{"compound": "Li₂ZnSiS₄", "space_group": "I4̄, no. 82", "method": "PBEsol", "computed VBM–CBM gap [eV]": 3.24, "experiment": "Li2ZnSiS4 (orthorhombic): band gap = 3.9 eV"}
{"compound": "TaNi₄", "space_group": "I4/m, no. 87", "method": "r²SCAN-L", "computed VBM–CBM gap [eV]": 0.00}
{"compound": "strontium oxide", "space_group": "F4̄3m, no. 216", "system": "lattice parameters set to BaO values", "method": "mBJ", "computed VBM–CBM gap [eV]": 4.47, "experiment": "unstrained SrO (NaCl type, Fm-3m): band gap = 6.0 eV (approximate)"}
{"compound": "zinc aluminum telluride", "space_group": "P4̄2m, no. 111", "method": "DD-r²SCANH", "computed VBM–CBM gap [eV]": 2.63}